Relaxed structures from a DFT study of the aqueous cleavage of the Si-O bond of Si(OSiH3)2(OH)-OSiH3 (a cluster model of SiO2) by water (helped by HF); 3 further explicit waters

They can include metastable forms and fragments. Learned potentials proposed many of the starting structures.

The products' complex (1 F, 19 H, 8 O and 4 Si atoms, singlet), relaxed in B3LYP-D4 in a continuum of water:
32
pbc="F F F"
O -0.878 1.1 -0.781
Si -0.126 -0.346 -1.018
O -0.926 -1.226 -2.109
Si -1.775 -2.574 -2.536
O 1.352 0.032 -1.542
Si 2.704 -0.223 -2.448
O 1.298 0.239 2.114
Si 2.912 0.505 1.836
O -2.622 -1.564 1.503
F 0.299 3.233 -0.361
O -2.64 1.122 1.181
O -0.365 2.288 2.339
O -0.088 -1.209 0.367
H 0.686 1.027 2.243
H -1.338 -2.985 -3.889
H -3.22 -2.251 -2.549
H -1.511 -3.662 -1.565
H 3.236 1.094 -2.866
H 3.709 -0.936 -1.628
H 2.359 -1.034 -3.64
H 3.107 1.531 0.782
H 3.593 0.955 3.076
H 3.475 -0.79 1.395
H -2.579 -1.912 2.407
H -1.7 -1.602 1.166
H -1.63 1.125 -0.114
H -2.779 0.161 1.391
H -3.519 1.517 1.075
H -0.084 2.864 1.606
H -1.224 1.919 2.033
H -0.148 2.378 -0.575
H 0.422 -0.775 1.106
